First-principles data

formula  theory  remark  log10 kf(200 °C) in s⁻¹  log10 kf(300 °C) in s⁻¹  log10 kf(400 °C) in s⁻¹  common logarithm of the rate constant of the back reaction in s⁻¹ per site, at 300 °C and unit coverages
reaction RuO(MeCp)* → Ru(MeCp)* + O* on Ru(0001)  harmonic transition-state theory on RPBE//rev-vdW-DF2  -  10.9  11.3  11.5  5.5
C2H5(a) → C2H4(a) + H(a) on the Cu(111) facet  harmonic transition-state theory on r2SCAN+rVV10//rev-vdW-DF2  the same calculation in rev-vdW-DF2 missed its lab check on barriers  6.7  7.8  8.5  7.2